Calculated properties

According to r2SCAN on r2SCAN+rVV10 geometries, a surface Al atom (bonded to 5 O, and to N of the adsorbate; 1.9 Å below the adsorbate-free surface's top heavy atom) beside intact adsorbed BuNH2 on amorphous Al2O3 with a surface OH density of 7.2 nm⁻² (adsorbed at an areal density of 0.90/nm²) (remark: one small patch, and a learned potential made the glass; the surface is metastable, as it has a lower form) has an atoms-in-molecules (AIM) charge on Al in the ground state of 2.51 e and a Bader charge on core-ionised Al, counting the hole's positive charge of 2.93 e.